First-principles data

DD-PBE0 on HSE06 geometries run on wurtzite aluminum nitride, W on the Al site, charge -1, spin 2, about Cs symmetry, nucleus: Al with 4 N at 1.85 to 1.91 Å, 3.07 Å from the atom with the most spin (remark: sensitive to the k-mesh; the isotropic part lacks core polarization) finished: isotropic ²⁷Al hyperfine coupling a = 8.22 MHz, axial ²⁷Al hyperfine coupling b (A∥ = a + 2b) = 0.79 MHz
PBEsol on HSE06 geometries run on alpha-alumina, Zr on the Al site next to Cl on the O site, charge 0, spin 1, about C1 symmetry, nucleus: Al with 5 O at 1.77 to 2.04 Å and 1 Cl at 2.11 Å, 4.0 Å from the atom with the most spin (remark: the ground state is unsure; the isotropic part lacks core polarization) finished: isotropic ²⁷Al hyperfine coupling a = 49.8 MHz, axial ²⁷Al hyperfine coupling b (A∥ = a + 2b) = 2.00 MHz